First-principles data

1. CsCl-type CsI: PBEsol+D3(BJ) electron effective mass 0.46 m_e [experimental value: electron mass = 0.42 m_e (CsCl type, band mass, not polaron mass)]
2. Th2CeO6 [Immm], +0.8% uniaxial strain along [001]: DFT-PBEsol (remark: doubtful) electron effective mass 9.04 m_e
3. monoclinic HfSi₅N₈ [Pm]: GFN1-xTB (tight binding) (remark: doubtful) electron effective mass 6.49 m_e
4. Ge2SeTe, sheet: rev-vdW-DF2 (remark: doubtful) electron effective mass 0.37 m_e
5. cubic perovskite KNiF₃ [Pm3̄m], uniaxial [110] strain of +2.4%: mBJ (remark: doubtful) electron effective mass 3.00 m_e
6. tetragonal MgZnSnSe₄ [I4̄], sheared by +2.25% between the [001] and [100] axes: DFT-PBEsol electron effective mass 0.16 m_e
7. monoclinic ordered In₀.₅GaAl₀.₅O₃ [Cm]: DFT-PBEsol electron effective mass 0.25 m_e
8. orthorhombic GeZrSi₂O₈ [Amm2], pressurized to 1.5 GPa: DFT-PBEsol electron effective mass 0.36 m_e
9. monoclinic ordered GaP₀.₈₇₅As₀.₁₂₅ [Cm]: rSCAN (remark: doubtful) electron effective mass 0.27 m_e
10. Zn4S3Te [Cm], -3% biaxial strain in the (001) plane: GLLB-SC electron effective mass 0.20 m_e
11. orthorhombic Ba₃ZrTi₂O₉ [Cmm2]: DFT (r2SCAN) electron effective mass 0.70 m_e
12. ScTlMo2O8 [P-3m1], +1.2% uniaxial strain along [0001]: DFT-PBEsol (remark: doubtful) electron effective mass 1.32 m_e